{"compound": "Pt2Si3", "space_group": "P63/mmc", "system": "-2.25% biaxial strain in the (0001) plane", "method": "GGA-PBE", "remark": "without LO-TO splitting", "ω_max(Γ) [cm⁻¹]": 356}
{"compound": "CdSc2S4", "space_group": "Fd-3m", "method": "PET-OMat-S (machine-learned potential)", "atomic volume [Å3/atom]": 22.7}
{"compound": "monoclinic TiPt2NiSi4", "space_group": "Pm, No. 6", "system": "(010) biaxial strain, ε = +0.8%", "method": "GGA-PBE", "DOS within ~0.2 eV of EF [states/eV per atom]": 0.597, "energy difference ΔE with respect to the unstrained lattice [meV/atom]": 0.983, "avg. in-plane stress (+ = tension) [GPa]": 1.348}
{"compound": "cubic CeOS", "space_group": "F-43m, No. 216", "method": "r2SCAN+D3(BJ)", "E_form [eV/atom]": -2.43}
{"compound": "monoclinic BaMgOSe", "space_group": "Pm, No. 6", "method": "SevenNet-l3i5 (machine-learned potential)", "remark": "without LO-TO splitting", "ω_max(Γ) [cm⁻¹]": 555}
{"compound": "trigonal Al4TeSe2S", "space_group": "P3m1, No. 156", "method": "SevenNet-0+D3(BJ) (machine-learned potential)", "E_form [eV/atom]": -0.60}
{"compound": "marcasite-type OsP2", "space_group": "Pnnm", "method": "r2SCAN meta-GGA", "remark": "without LO-TO splitting", "ω_max(Γ) [cm⁻¹]": 538}
{"compound": "rhombohedral Sc2FeBiO6", "space_group": "R3, No. 146", "method": "SevenNet-0 (machine-learned potential)", "bulk modulus K [GPa]": 144}
{"compound": "cubic InFeO3", "space_group": "Pm-3m, No. 221", "system": "lattice fixed to that of LaFeO3", "method": "GGA-PBE", "net magnetization [μ_B/atom]": 0.61}
{"compound": "cubic CsRbZrCl6", "space_group": "F-43m, No. 216", "method": "PET-OMAD-S (machine-learned potential)", "E_form [eV/atom]": -2.04}
{"compound": "trigonal CaCO3", "space_group": "P321, No. 150", "method": "MACE-MPA-0 (machine-learned potential)", "structural energy difference relative to the Pnma form [meV/atom]": -6.13}
{"compound": "hexagonal CdIn2SnO6", "space_group": "P-6m2, No. 187", "method": "GGA-PBE", "DOS within ~0.2 eV of EF [states/eV per atom]": 0.087}